{"formula": "Bi1 Br4 Gd3 O4", "sg": "Amm2, no. 38", "xc": "HSE06", "computed band gap [eV]": 4.87}
{"formula": "Co2 Sc2 Sn1", "sg": "C2/c, no. 15", "xc": "r²SCAN", "computed band gap [eV]": 0.00}
{"formula": "Ba6 In5", "sg": "Immm, no. 71", "xc": "r²SCAN", "nearest neighbours (Ba–In) [Å]": 3.64}
{"formula": "La1 Mg2 Rh2", "sg": "P4/mbm, no. 127", "xc": "r²SCAN", "interband ε2 (3 eV)": 17, "interband ε2 (5 eV)": 6.7}
{"formula": "NaNpI6", "sg": "R-3", "xc": "r2SCAN+rVV10", "volume [Å³ per atom]": 41.0}
{"formula": "Pd8 Pt2 Te1", "sg": "C2/m, no. 12", "xc": "r²SCAN", "mean Bader basin volume (Pd) [Å³]": 14.9, "mean Bader basin volume (Pt) [Å³]": 16.9, "mean Bader basin volume (Te) [Å³]": 17.8}
{"formula": "As1 Co2 Te1", "sg": "P-6m2, no. 187", "xc": "r²SCAN", "computed band gap [eV]": 0.00}
{"formula": "As1 Ca1 Hf1 P1", "sg": "R3m, no. 160", "xc": "r²SCAN", "states at the Fermi level per eV per atom of its element (Ca 3d)": 0.074, "states at the Fermi level per eV per atom of its element (Hf 5d)": 0.15, "states at the Fermi level per eV per atom of its element (As 4s)": 0.001, "states at the Fermi level per eV per atom of its element (As 4p)": 0.098, "states at the Fermi level per eV per atom of its element (P 3p)": 0.080}
{"formula": "Ag2CuSbS4", "sg": "I-42m", "xc": "GW (G0W0 from HSE06)", "quasiparticle weight at valence top": 0.73, "quasiparticle weight at conduction bottom": 0.76}
{"formula": "Pt1 Zr5", "sg": "Cmmm, no. 65", "xc": "r²SCAN", "reflectance (450 nm) [%]": 56, "reflectance (550 nm) [%]": 57, "reflectance (633 nm) [%]": 61, "reflectance (650 nm) [%]": 62}
{"formula": "Fe4 Ge1", "sg": "I4/m, no. 87", "xc": "r²SCAN", "states at the Fermi level per eV per atom of its element (Fe 3d)": 0.54, "states at the Fermi level per eV per atom of its element (Ge 4s)": 0.055, "states at the Fermi level per eV per atom of its element (Ge 4p)": 0.22}
{"formula": "Ba1 Br6 Cd1 K2", "sg": "R3, no. 146", "xc": "HSE06", "computed band gap [eV]": 4.80}